Simulation summary

CeO$_2$ [I4$_1$/amd]; DFT (LDA); D$_{calc}$: 5.491 g/cc; average nearest-neighbor distance ⟨d$_{NN}$⟩: 2.209 angstrom; lattice parameter a: 4.233 angstrom; c lattice constant: 11.62 angstrom; shortest interatomic distance involving Ce: 2.209 angstrom; vs lab value: CeO2 (fluorite, Fm-3m): density 7.13 g/cm³
La$_2$NiLiSb$_4$ [P$\bar{4}$m2]; DFT-PBE; V/N: 25.1 Å3/atom